Mo (Im-3m), cleavage through a sheet of Si on Mo sites in the (100) plane, 2.52 Si per nm² or 1 per 4 primitive cells of the plane, neutral cell, cut between atomic planes 1.58 Å apart
functional: r2SCAN+rVV10 on r2SCAN geometries
remark: not checked against measurements; r2SCAN probably overstates the clean faces' magnetism
rigid ΔW_sep per Si atom (doped minus pure crystal): -1.60 eV
ideal cleavage strength (rigid separation, estimated at the opening where the r2SCAN stress peaks): 42.6 GPa
relative change in maximum cleavage stress with respect to the pristine crystal, estimated at the separation where the r²SCAN traction peaks: -4.5 %